Calculations on the etch step (*N)2(*NH)Si(SH) + HCl(g) → (*N)2(*NH)SiCl + H2S(g) (HCl replacing SH) on β-phase Si$_3$N$_4$ (0001) surface functionalized with NH$_2$ at 6.0 groups/nm² and NH at 6.0 groups/nm² (1.50 nm² slab model) with HSE06-D3(BJ)//r2SCAN+rVV10 with a CCSD(T) cluster correction (remark: r2SCAN+rVV10 missed its lab check on barriers; a higher saddle may lie on the way; a lower path may exist; a proton is already shared or passed in the adsorbed state; the saddle may be that of another motion) yield an activation barrier (from the adsorbed state) of 2.42 eV.